Simulation summary

According to r²SCAN, vacancy-ordered double perovskite Cs₂SnI₆ (uniaxial strain ∥ [001]: +1%) has a strain energy Es of 0.113 meV/atom and a σ (uniaxial, tension positive) of 0.097 GPa.

According to DFT-LDA, ordered LiCl₀.₅Br₀.₅ (space group R3̄m, no. 166) ([11̄00]–[0001] shear strain: +1.5%) has a strain energy Es of 0.301 meV/atom and a shearing stress (τ) of 0.372 GPa.

At the GGA-PBEsol level, BC2N (space group P2221) (+2% uniaxial strain along [001], other dimensions held) shows a strain energy Es of 6.064 meV/atom and a σ (uniaxial, tension positive) of 17.06 GPa.

According to GFN1-xTB (tight binding), Sn3Ge5 (space group P3m1) (-1% biaxial strain in the (0001) plane) has a strain energy Es of 0.971 meV/atom and a mean in-plane stress σ∥ (positive = tensile) of -0.757 GPa.

At the GGA-PBEsol level, GeSi₂O₆ (space group C2, no. 5) (biaxially strained by -1.6% in the (001) plane) shows a strain energy Es of 2.095 meV/atom and a mean in-plane stress σ∥ (positive = tensile) of -1.266 GPa.

At the PET-OMat-S (machine-learned potential) level, Fe₃PtNi₃ (space group R3m, no. 160) ((0001) plane strained biaxially by +2.4%, remaining dimensions unchanged) shows a strain energy Es of 17.42 meV/atom and a mean in-plane stress σ∥ (positive = tensile) of 8.990 GPa.

At the GGA-PBEsol level, BiCl₃ (space group Pm3̄m, no. 221) ((001) plane strained biaxially by +2%, remaining dimensions unchanged) shows a strain energy Es of 8.992 meV/atom and a mean in-plane stress σ∥ (positive = tensile) of 1.767 GPa.

At the GGA-PBEsol level, InAlO3 (space group R32) (+2% biaxial strain in the (10-10) plane) shows a strain energy Es of 7.810 meV/atom and a mean in-plane stress σ∥ (positive = tensile) of 6.131 GPa.